Q: What does G0W0@r2SCAN give for Y2Te3 [Fddd, no. 70] (start: r²SCAN, carriers: electrons)?
A: The smallest principal electron effective mass (G₀W₀) is 0.34 mₑ, the largest principal electron effective mass (G₀W₀) is 0.35 mₑ, the assured electron DOS mass m_de from one-shot GW is 0.48 mₑ, the electron Fermi-surface complexity factor from one-shot GW is 4.3 and the assured electron Fermi-surface complexity factor N_v*K* at the G₀W₀ level is 1.8.